Formula, Symmetry, System, Method, Volume [Å³ per atom]
AgHg2InS4, "I-42m, No. 121", -, r²SCAN+SOC, 25.2
In5Al2Sb3As4, "R3m, No. 160", -, DFT-r2SCAN, 29.7
Pb3CdSn2S6, "Amm2, No. 38", -, DFT-r2SCAN, 25.3
BaGaAlSe4, "P4/nbm, No. 125", (001) in-plane biaxial strain of -1.5%, DFT-PBEsol, 27.5
HfS3, "P21/m, No. 11", -, MACE-MPA-0+D3(BJ) (machine-learned potential), 19.7
AgInAt4, "I-4, No. 82", -, DFT (LDA), 40.9
Si5GeSn4, "R3m, No. 160", at a pressure of 1 GPa, rev-vdW-DF2, 26.4
BaInSnH, "P3m1, No. 156", -, DFT-HSE06, 26.7
RbNaCdF6, "P312, No. 149", -, DFT-HSE06, 19.6
RuIr7, "Fm-3m, No. 225", -, TM, 14.0
Mo3SnS7Te, "P3m1, No. 156", uniaxially strained by +1% along [1-100], r²SCAN+D3(BJ), 19.9
Lu2MoO6, I-42m, -, r²SCAN+rVV10, 13.3
Ba5Bi2O2, "P4/mmm, No. 123", -, DFT-r2SCAN, 34.5
NbMo3, "Fm-3m, No. 225", -, r²SCAN+rVV10, 16.1
Hf2Ta3NbC6, "P-3m1, No. 164", -, DFT-r2SCAN, 11.5
NbIr2Cu, "P4/mmm, No. 123", -, DFT-HSE06, 14.2